Calculated properties

| Compound | Space group | Case | Functional | Remark | Result |
|---|---|---|---|---|---|
| ScAl | Pm-3m, cubic | germanium diffusing by the vacancy mechanism, from substitutional Ge on the Sc sublattice plus an Sc vacancy, the most stable pair having Ge on an Al site | PBEsol on r2SCAN geometries | not checked against measurements; an upper bound; activation energies built on it missed their lab check | migration barrier in all three dimensions 1.34 eV; energy of the highest solute–vacancy exchange transition state above the lowest-energy solute–vacancy pair 1.07 eV |
| Ta4N3 | I4/mmm | interstitial Re, vacancy-ordered rock-salt structure | DFT (r2SCAN) | not checked against measurements; the ideal crystal is unstable in this method | Re defect formation energy (reference: elemental bulk Re) 8.26 eV |
| the reaction Pt(CH3)2(cod)(g) + CH3CH2OH(g) → Pt(s) + cod(g) + CH3CHO(g) + 2 CH4(g) | - | cod: 1,5-cyclooctadiene | r2SCAN+rVV10//rev-vdW-DF2 | this method missed its lab check, putting depositions too far uphill | electronic contribution to the reaction energy -0.80 eV; ΔG<sub>rxn</sub> (200 °C, each gas at 1 bar) -2.37 eV; ΔG<sub>rxn</sub> (300 °C, each gas at 1 bar) -2.67 eV; ΔG<sub>rxn</sub> (400 °C, each gas at 1 bar) -2.96 eV |
| amorphous gallium zinc oxide with an atomic Ga:Zn ratio of 1:1 | - | Zn atom (bonded to 4 O; 2.38 Å from the defect) at an O vacancy (charge +2; the missing O was bonded to 2 Ga and 2 Zn; nearest metals Ga at 2.2 Å, Zn at 2.4 Å, Zn at 2.5 Å, Ga at 2.6 Å and Ga at 3.2 Å) | LAK on r2SCAN geometries | such values missed their lab check; a learned potential made the glass | QCC C_Q for Zn-67 -32.4 MHz |
| fluorinated (-111) facet of m-HfO<sub>2</sub> (θ_F = 18.3 nm⁻²) | - | C atom (bonded to 3 H and Al; one of 2 alike) of intact adsorbed AlMe2(OiPr), surface coverage 0.76 nm⁻² | HSE06 ΔSCF on r2SCAN+rVV10 geometries | not checked against measurements; the surface is metastable, as it has a lower form; a bond of the surface opens | shift in C 1s binding energy from that of C bonded to 3 H and Al in dimethylaluminum isopropoxide (DMAI) vapor -0.07 eV |
| amorphous In-Ga-Zn oxide (In:Ga:Zn = 1:3:6) | - | Zn atom (bonded to 4 O; 3.60 Å from the defect) at an O vacancy holding two H (charge 0; as two H on metals; the missing O was bonded to 4 Zn; nearest metals Zn at 1.8 Å, Zn at 2.1 Å, Zn at 2.4 Å, Zn at 2.8 Å and Ga at 3.4 Å) | LAK on r2SCAN geometries | such values missed their lab check; a learned potential made the glass | QCC C_Q for Zn-67 26.3 MHz |
| reaction Ni(cyclo[C(CHCH3)CHCHCHCH])(EtCp)* → Ni(EtCp)* + cyclo[C(CHCH3)CHCHCHCH]* on Ni(111) | - | - | harmonic transition-state theory on rev-vdW-DF2 | this method missed its lab check on barriers; an adsorbate's ring lies on the surface, and has nearly left its metal | log10 of the forward rate coefficient in s⁻¹ at 200 °C 8.8; log10 of the forward rate coefficient in s⁻¹ at 300 °C 9.6; log10 of the forward rate coefficient in s⁻¹ at 400 °C 10.2 |
| amorphous In-Ga-Zn-O (In:Ga:Zn = 1:3:2) | - | Ga atom (bonded to 5 O; to 4 O without the defect; 2.73 Å from the defect) at interstitial H (charge -1; as a hydroxyl; nearest metals Zn at 2.7 Å, Ga at 2.7 Å, Ga at 2.9 Å, In at 2.9 Å and Ga at 3.2 Å) | HSE06 on r2SCAN geometries | such values missed their lab check; a learned potential made the glass; metals trap two of the electrons, and in HSE06 such forms are almost never as stable as charge +1 | NQCC C_Q for Ga-71 -9.2 MHz |